At the DFT (r2SCAN) level, a neutral Ni vacancy (VNi) (site 1 of 4) in triclinic Fe₄PdNi₇ (P-1) (24-atom cell) shows a density of states within about 0.4 eV of the Fermi energy of 0.774 states/eV per atom, a spin polarisation near the Fermi level of -62.93 %, a net spin magnetisation per cell of 33.95 μ_B and a largest single-site spin moment (m_max) of 3.150 μ_B.
In the lab, AgTlS2 (phase not stated) shows a band gap of 1.1 eV. At the DFT (LDA) level, chalcopyrite AgTlS₂ shows a calculated energy gap of 0.00 eV.
At the DFT (r2SCAN) level, rhombohedral Rh₄Ni (R-3m) shows a density of states within about 0.2 eV of the Fermi energy of 1.266 states/eV per atom, a spin polarisation near the Fermi level of -12.60 %, an isotropic shear modulus μ (Hill approximation) of 146.9 GPa, a VRH-averaged elastic modulus E of 371.4 GPa, an elastic stiffness coefficient c11 of 488.4 GPa and an elastic stiffness coefficient c12 of 166.7 GPa.
According to HSEsol, a (100)-oriented film of CaCuP₂ (about 10 Å thick (on the ordered crystal's own axes), with La for the outermost Ca) has a calculated energy gap of 0.00 eV.
At the mBEEF level, the orthorhombic V₅Au (100) surface (Cmmm) (6.5 Å film) shows a work function Φ of 4.83 eV.
At the DFT (r2SCAN) level, a Mn dopant on a Cu site (MnCu) in tetragonal Mg₄AuCu (I422) (1 in 4) shows a ΔE_sub of 0.65 eV.
According to DFT (r2SCAN), tetragonal Hf₇NbRh₂Zn₂ (I4/mmm) (far pair) has a density of states within about 0.4 eV of the Fermi energy of 0.601 states/eV per atom and a pair association energy (negative favors association) of -0.010 eV.
At the DFT (LDA) level, the monoclinic In₂Ga₃P₄As (010) surface (Cm) (4.0 Å film) (remark: doubtful: it includes the strain energy of another functional's geometry) shows a surface energy of 0.67 J/m².
At the optB88-vdW level, Se substituting for Te in La6IrTe2 (P31m) (1 in 6) shows a density of states within about 0.4 eV of the Fermi energy of 1.089 states/eV per atom.
According to rev-vdW-DF2, Ga4Se3S (Cm) has a formation energy per atom of -0.60 eV atom⁻¹.
According to PET-OMat-S (machine-learned potential), a Rh dopant on a Co site (RhCo) (site 1 of 3) in monoclinic UCo₃ (C2/m) (1 in 27) has a ΔE_sub of -0.20 eV.
According to DFT (PBEsol), monoclinic Ti₄CuSi₄ (C2/m) has a formation energy per atom of -0.76 eV atom⁻¹.
At the N12-SX level, an atomically thin sheet of monoclinic CoTeBr (C2/m) (5 layers) shows a calculated energy gap of 1.45 eV.
At the HSE06+D3(BJ) level, a neutral Te antisite on the Hg site (TeHg) (4-fold site) in monoclinic Hg₂TeBr₃ (P2₁/c) (24-atom cell, from the pure elements) (remark: doubtful: it includes the strain energy of another functional's geometry) shows a formation energy of 1.43 eV.
According to r2SCAN+D3(BJ)-ATM, the rhombohedral CaNbO₃ (11-20) surface (R3c) (5.6 Å film) has a work function Φ of 2.66 eV.
At the SOGGA11 level, Pb substituting for Sc in thortveitite-type Sc2Ge2O7 (C2/m) (1 in 6) (remark: doubtful: it includes the strain energy of another functional's geometry) shows a ΔE_sub of 7.02 eV.
According to DFT (PBEsol), a (010)-oriented film of Rb₂AgNbS₄ (about 14 Å thick, with O for the outermost S) has a calculated min. direct gap of 2.127 eV.
At the LAK level, a Bi dopant on a Zr site (BiZr) (next to 6 N) in trigonal Hf₂Zr₂CN₃ (P3m1) (1 in 8) shows a density of states within about 0.4 eV of the Fermi energy of 0.248 states/eV per atom.
According to DFT (PBEsol), ZrTi3Ta2Ge4 (Amm2) has a calculated energy gap of 0.00 eV.
According to DFT (r2SCAN), Pb5Sn3S8 (Pmm2) has a calculated energy gap of 0.16 eV.
According to PET-OMat-S (machine-learned potential), tetragonal LaNiCuSi₂ (P4/nmm) has a volume of 16.6 Å³ per atom.
At the PET-MAD-S 1.6 (machine-learned potential) level, InAlBSb3 (Imm2) shows a formation energy per atom of 0.13 eV atom⁻¹.
At the HISS level, a Si dopant on an Al site (SiAl) in tetragonal Ni₂AlO₄ (I4₁/amd) (1 in 4) shows a net spin magnetisation per cell of 13 μ_B.
At the r2SCAN+D4 level, a Sb dopant on a Te site (SbTe) (site 1 of 2) in trigonal CdZn₃S₂Te₂ (P3m1) (1 in 8) (remark: doubtful: the moment doesn't fit the electron count, so bands are partly filled on this k-mesh) shows a net spin magnetisation per cell of 0.556 μ_B and a largest single-site spin moment (m_max) of 0.122 μ_B.